orthorhombic InAgZr4 [Cmmm]
functional: r2SCAN
reflectance dip wavelength: 580 nm
R_min at the reflectivity dip: 54 %

Y2Mg [P4/mmm]
functional: r2SCAN
reflectance dip wavelength: 580 nm
R_min at the reflectivity dip: 47 %

tetragonal ordered Sc3In0.5Ga0.5 [P4/mmm]
functional: r2SCAN
reflectance dip wavelength: 460 nm
R_min at the reflectivity dip: 36 %

cubic Al2NiHf3N [Fd-3m]
functional: r2SCAN
reflectance dip wavelength: 400 nm
R_min at the reflectivity dip: 36 %

tetragonal Rh5ZrP [P4/mmm]
functional: r2SCAN
reflectance dip wavelength: 560 nm
R_min at the reflectivity dip: 50 %

cubic La3PI3 [I4_132]
functional: r²SCAN+rVV10
reflectance dip wavelength: 590 nm
R_min at the reflectivity dip: 13 %

Hf4CN3 [Pm-3m]
functional: r2SCAN
reflectance dip wavelength: 410 nm
R_min at the reflectivity dip: 11 %

tetragonal ordered SrZn2In1.5Al0.5 [P-4m2]
functional: r2SCAN
reflectance dip wavelength: 480 nm
R_min at the reflectivity dip: 52 %

Ti5TaRh4 [P4/mmm]
functional: r2SCAN
reflectance dip wavelength: 480 nm
R_min at the reflectivity dip: 45 %

tetragonal Rh8W [I4/mmm]
functional: r2SCAN
reflectance dip wavelength: 580 nm
R_min at the reflectivity dip: 72 %

Sr2ScAg3Sb4 [P-4m2]
functional: r²SCAN+rVV10
reflectance dip wavelength: 660 nm
R_min at the reflectivity dip: 34 %

Cu4Te2SeS [I-42m]
functional: r2SCAN
reflectance dip wavelength: 480 nm
R_min at the reflectivity dip: 10 %

Ir4ZnB3 [Pmmm]
functional: r2SCAN
reflectance dip wavelength: 540 nm
R_min at the reflectivity dip: 41 %

rhombohedral AuRhNi2Sc4 [R-3m]
functional: r2SCAN
reflectance dip wavelength: 480 nm
R_min at the reflectivity dip: 31 %

monoclinic Y4SbTe2S [P2/m]
functional: r²SCAN+rVV10
reflectance dip wavelength: 450 nm
R_min at the reflectivity dip: 26 %

YGe2 [Cmmm]
functional: r2SCAN
reflectance dip wavelength: 400 nm
R_min at the reflectivity dip: 49 %